Calculated properties

C₂NbTa in P-6m2, no. 187 by DFT-PBE -> near-Fermi-level density of states (DOS, window half-width ≈ 0.4 eV) 0.417 states/eV per atom
rutile O₂Sn (100), film 9.5 angstroms in thickness by PET-OMat-S (machine-learned potential) -> surface energy γ 1.11 J/m²
CdS₄SeZn₄ in R3m, no. 160 by DFT-PBE -> bulk modulus B0 62 GPa
BaO₆SnSrZr in I-4, no. 82 by DFT-PBE -> enthalpy of formation -2.78 eV/atom
Mg2ZnO3 in P-3m1, neutral Zn-on-Mg antisite, 24-atom cell by HSE06@PBE -> calculated largest spacing between adjacent energy levels near the Fermi level 4.588 eV, calculated energy gap between occupied and unoccupied states 4.588 eV
YScTa2O8 in P2 by DFT-r2SCAN (remark: doubtful) -> effective mass of electrons 1.83 m₀
O₃PdSr₂ (001) in Immm, no. 71, film 12.7 angstroms in thickness by HSE06@PBE -> ionization potential 4.09 eV
MoGeSi in Cmcm by DFT-PBEsol -> near-Fermi-level density of states (DOS, window half-width ≈ 0.4 eV) 0.192 states/eV per atom
PdSi (001) in P2₁3, no. 198, film 7.3 angstroms in thickness by DFT-PBEsol (remark: doubtful: it includes the strain energy of another functional's geometry) -> surface energy γ 0.81 J/m²
Ag₄BaSb₂ in R-3m, no. 166, neutral Ag-site vacancy (V(Ag)) (10-fold site), 28-atom host supercell, chemical potentials taken from the elemental phases by DFT-PBE (remark: doubtful: it includes the strain energy of another functional's geometry) -> defect formation energy 0.27 eV
Ca₂IN (11-20) in R-3m, no. 166, film 3.8 angstroms in thickness by RPBE -> ionization potential 3.17 eV
Sb, (11-20) film, about 11 Å thick, with As for the outermost Sb by DFT-PBEsol -> mean NN distance 2.615 Å, thickness between the outermost atoms 7.893 Å, distance from a substituted site to the nearest host atom in the film 2.809 Å
Si₃Sn (010) in Fmm2, no. 42, hydrogen-terminated film, 9.7 Å thick by PET-MAD-S 1.6 (machine-learned potential) -> surface formation energy with respect to the bulk and H₂ molecules 0.388 J/m²
AgCuNi₄Sn₂ in R-3m, no. 166, +1.6% biaxial strain in the (0001) plane ({111} of the parent cubic lattice) by DFT-r2SCAN -> near-Fermi-level density of states (DOS, window half-width ≈ 0.4 eV) 0.568 states/eV per atom
ZnCl2 in Pna21 by DFT-PBEsol -> effective mass of electrons 0.44 m₀
GaIn₂N₆Sc₃ (010) in C2/m, no. 12, film 14.4 angstroms in thickness by DFT-HSE06 -> electron affinity 2.85 eV
Cu₃Ni in Pm-3m, no. 221 by CHGNet 0.3.0 (machine-learned potential) -> mixing energy relative to Ni and Cu in the Fm-3m structure 13.98 meV atom⁻¹
HfSSe₂SnTe, two-dimensional structure by RPBE -> mixing enthalpy ΔH_mix with respect to HfSnS₂Se₂ and HfSnTe₂Se₂ in the same 2D structure 2.128 meV atom⁻¹
BaCClNS (010) in P2₁/m, no. 11, film 9.1 angstroms in thickness by DFT-PBE -> electron affinity 1.71 eV
Li2Mg in Cmcm, (100) surface, 9.8 Å film by DFT-r2SCAN -> work function Φ 3.52 eV
full-Heusler Mn₂SiV (110), film 4.0 angstroms in thickness by DFT-PBE (remark: doubtful) -> magnetic moment 0.68 μB/atom
NbS₂ in P6₃/mmc, no. 194, two-dimensional structure, number of layers: 3 by DFT-r2SCAN -> near-Fermi-level density of states (DOS, window half-width ≈ 0.2 eV) 0.821 states/eV per atom
CNbW (11-20) in P3m1, no. 156, film 4.6 angstroms in thickness by DFT-PBEsol -> work function Φ 3.76 eV
NaNbS₃ in R3m, no. 160 by DFT-PBE -> cell volume per atom 23.6 Å3/atom